Rb₄Na₂BiSb (rubidium sodium bismuth antimonide) (space group P-6m2) / r2SCAN+rVV10 shifted to the HSE06 gap / computed optical absorption onset relative to E_g 0.26 eV / E_onset (direct absorption, α = 10/μm) 1.87 eV / absorption coefficient at 589 nm from direct transitions 30 per μm / limiting efficiency of a 0.5-micrometre-thick solar cell based on the direct absorption spectrum 15.5 %
Sr₅Se₄S (space group I4/mmm) / r2SCAN+rVV10 / effective mass of holes in the a–b plane 0.68 m₀ / m_h* (∥ c) 1.7 m₀
La₂Rh₅InSi₂ (lanthanum rhodium indium silicide) (space group P4/mbm) / r2SCAN meta-GGA / interband ε_2 averaged over 800–2500 nm 27
FeP₃O₉ (space group P2₁2₁2₁) / r2SCAN+U / ΔE_hull 8 meV atom⁻¹ / ρ 3.19 g cm⁻³; vs experimental value: FeP3O9 (amorphous): density = 2.8 g/cm³ (melt-quenched glass)
PaCu₄Si₃ (protactinium copper silicide) (space group P4/mmm) / r2SCAN meta-GGA / interband contribution to ε_2 at 3 eV 11 / interband contribution to ε_2 at 5 eV 10
KZn₂(HPO₄)(PO₄) (space group P-1) / r2SCAN meta-GGA / energy separation between the two highest valence bands 0.01 eV
Mg30FeNbO32 (space group P4/mmm) / r2SCAN+U / net spin moment 0.02 μ_B/atom
Zr-Fe-Pd compound Zr₄FePd (space group P4/mcc) / r2SCAN meta-GGA / minimum Fe–Fe interatomic distance 2.70 angstrom / minimum Pd–Pd interatomic distance 2.70 angstrom / nearest-neighbour Zr–Fe distance 2.75 angstrom
LiMnO4·3H2O (space group P63mc) / r2SCAN+rVV10 / mean atoms-in-molecules (AIM) charge on Li 0.91 e / mean atoms-in-molecules (AIM) charge on Mn 2.08 e / mean atoms-in-molecules (AIM) charge on O -0.96 e / mean atoms-in-molecules (AIM) charge on H 0.62 e
Y-Ti-Pt compound Y₂TiPt₉ (space group P4/mmm) / r2SCAN meta-GGA / worst-axis ρ_0λ 20.7 ×10⁻¹⁶ Ω m²
Ba₂AgAs (barium silver arsenide) (space group R-3m) / r2SCAN+rVV10 / elastic stiffness C11 45.3 GPa / elastic stiffness C12 14.1 GPa / elastic stiffness C13 17.7 GPa / elastic stiffness C33 26.9 GPa / elastic stiffness C44 17.1 GPa / elastic stiffness C14 7.3 GPa
Sr₂Rh₃Ge₅ (strontium rhodium germanide) (space group Ibam) / r2SCAN meta-GGA / ω_p 2.50 eV / square root of the mean-square Fermi velocity 3.28 ×10⁵ m/s / λ × ρ_0 28.4 ×10⁻¹⁶ Ω m² / ħω_p,min 2.31 eV / maximum plasma energy ħω_p 2.79 eV / resistivity–mean free path product along the best axis 22.8 ×10⁻¹⁶ Ω m²